{"compound": "ordered HfSn0.5Si0.5O4", "space_group": "I-4m2, No. 119", "method": "SevenNet-l3i5 (machine-learned potential)", "elastic stiffness coefficient c44 [GPa]": 46.74, "νH": 0.345, "longitudinal wave speed cL in a polycrystal [km s⁻¹]": 6.314, "isotropic aggregate VS [km s⁻¹]": 3.074, "Debye temperature ΘD from the average sound velocity [K]": 446.7}